{"compound": "GeSiCSn", "space_group": "Pmm2", "method": "r2SCAN+SOC", "density of states within about 0.2 eV of the Fermi energy [states/eV per atom]": 0.141}
{"compound": "V8Au", "space_group": "I4/mmm", "method": "vdW-DF-C09", "density of states within about 0.2 eV of the Fermi energy [states/eV per atom]": 1.015}
{"compound": "Fr2ZnTe2", "space_group": "C2/c", "method": "r2SCAN+D3(BJ)-ATM", "calculated largest energy gap near the Fermi level [eV]": 2.208, "calculated energy gap between occupied and unoccupied states [eV]": 2.208}
{"compound": "Ba2CaLaTe4", "space_group": "P2/m", "method": "PBEsol", "B0 [GPa]": 41}
{"compound": "LaPdSn2(100) surface", "space_group": "Cmcm", "system": "11.2 Å slab", "method": "PBEsol", "density of states within about 0.2 eV of the Fermi energy [states/eV per atom]": 0.684}
{"compound": "TiTe", "space_group": "I4_1md", "system": "neutral native Te interstitial, 36-atom simulation cell", "method": "AM05", "calculated energy gap between occupied and unoccupied states [eV]": 0.000}
{"compound": "TaOsSb", "system": "(110) surface slab, about 13 Å thick, orientation given in the ordered crystal's axes, with phosphorus in place of the outermost antimony", "method": "BLYP", "work function φ [eV]": 3.56}
{"compound": "Pd2Ni2AgIn5(11-20) surface", "space_group": "P3m1", "system": "6.6 Å slab", "method": "HSE06", "remark": "doubtful", "density of states within about 0.2 eV of the Fermi energy [states/eV per atom]": 0.396}
{"compound": "La6CN2O3", "space_group": "C2/m", "system": "neutral native La interstitial, 36-atom simulation cell", "method": "OFR2", "density of states within about 0.4 eV of the Fermi energy [states/eV per atom]": 0.333}
{"compound": "Pt3Al", "space_group": "P4/mbm", "system": "Ca substituting for Pt (site 3 of 3), 1 in 24", "method": "PBEsol", "remark": "doubtful: a label or description may not fit the structure that was computed", "density of states within about 0.4 eV of the Fermi energy [states/eV per atom]": 0.465}
{"compound": "KLaSiSe4", "space_group": "P21", "system": "Ga substituting for Si, 1 in 4", "method": "r2SCAN", "cell length a [Å]": 6.964, "unit-cell edge length b [Å]": 6.806, "c-axis length [Å]": 9.136, "average nearest-neighbor distance at the 4-coordinate dopant site [Å]": 2.394, "volumetric strain based on volume per atom [%]": -1.026}
{"compound": "BaRu2Ge2(100) surface", "space_group": "Fddd", "system": "6.3 Å slab", "method": "r2SCAN", "work function φ [eV]": 3.71}
{"compound": "Y3PdZn3Si2", "space_group": "P31m", "system": "neutral Zn-on-Si antisite, 27-atom simulation cell", "method": "LDA", "density of states within about 0.4 eV of the Fermi energy [states/eV per atom]": 0.480}
{"compound": "W3Te4", "system": "(10-11) surface slab, t ≈ 14 Å, outermost Te atoms replaced with Se", "method": "HSE06", "work function φ [eV]": 5.02}
{"compound": "La2AuCu4Si3", "space_group": "C222", "system": "substitutional In impurity at the Si site (4-fold site), 1-in-9 replacement", "method": "PBEsol", "cell length a [Å]": 5.926, "unit-cell edge length b [Å]": 5.926, "c-axis length [Å]": 9.951, "average nearest-neighbor distance at the 4-coordinate dopant site [Å]": 2.689, "volumetric strain based on volume per atom [%]": 1.722}
{"compound": "In2BSb3", "space_group": "I-4m2", "system": "(100) surface, 4.2 Å film", "method": "HSEsol", "conduction band minimum below the vacuum level [eV]": 4.00}